Calculated properties

With optB88-vdW on rev-vdW-DF2 geometries, we obtain for an ordered monolayer of the carboxylic acid C13H26O2 (R-COOH → RCOO* + ½ H2, R = dodecyl) on bare Ni(111) (4.81 molecules per nm², 1 per cell) (remark: not checked against measurements; uncertain by about 0.2 μB) a ΔM_spin of the FM slab upon adsorption of 0.2 μB per molecule.